DFT results

Compound  Space group  Theory  Result  measured
Hf2Zr3O10  C2/m  DFT-r2SCAN  D_calc 8.03 g/cm³; cohesive energy 7.58 eV atom⁻¹  -
Si3O4Br2Cl2  I4_1  DFT-r2SCAN  D_calc 1.96 g/cm³; cohesive energy 4.95 eV atom⁻¹  -
MnF3  C2/c  r2SCAN+U  D_calc 3.68 g/cm³; formation energy ΔE_cp relative to the most competing phases -93 meV/atom  density = 3.701 g/cm³ (monoclinic, VF3 type, powder, 291 K, X-ray diffraction)
ScCuPr2O6  P2_1/c  DFT-r2SCAN  D_calc 6.54 g/cm³; formation energy ΔE_cp relative to the most competing phases 48 meV/atom  -
AuAgF4  Immm  DFT-r2SCAN  D_calc 7.52 g/cm³; formation energy ΔE_cp relative to the most competing phases 73 meV/atom; cohesive energy 2.85 eV atom⁻¹  -
ZnTi2C MAX phase  -  DFT-r2SCAN  D_calc 5.25 g/cm³; cohesive energy 5.23 eV atom⁻¹; DOS at the Fermi level 0.51 per eV per atom  -
Co2BaO3  Imm2  r2SCAN+U+rVV10  D_calc 5.84 g/cm³  -
Be2BaN2  I4/mcm  r2SCAN+rVV10  D_calc 4.57 g/cm³; formation energy ΔE_cp relative to the most competing phases -108 meV/atom; cohesive energy 5.11 eV atom⁻¹  -
In2ZnSiP4  I-42m  r2SCAN+rVV10  D_calc 4.22 g/cm³; cohesive energy 3.59 eV atom⁻¹  -
Ra2HfWO6  I4/mmm  r2SCAN+U  D_calc 10.36 g/cm³; formation energy ΔE_cp relative to the most competing phases 65 meV/atom  -
C11b PdTi2  -  DFT-r2SCAN  D_calc 7.03 g/cm³; formation energy ΔE_cp relative to the most competing phases -31 meV/atom; cohesive energy 4.94 eV atom⁻¹; DOS at the Fermi level 0.58 per eV per atom  -
CoTmO3  Pnma  DFT-PBE  D_calc 8.99 g/cm³; formation energy ΔE_cp relative to the most competing phases 20 meV/atom  -